Computed values

We ran r²SCAN on a Ga atom (bonded to 4 O; 3.43 Å from the defect) at interstitial H (charge -1; as H on metal; nearest metals In at 1.7 Å, Ga at 2.9 Å, In at 2.9 Å, Ga at 3.4 Å and Ga at 3.5 Å) in underdense amorphous InGaZnO4 of density 5.53 g/cm³ (remark: such values missed their lab check; a learned potential made the glass; usually not the lowest form at this charge; includes a lasting rearrangement of the glass; the sign means little, as η is near 1) and found that its ⁷¹Ga C_Q is 15.8 MHz and its electric field gradient asymmetry parameter is 0.97.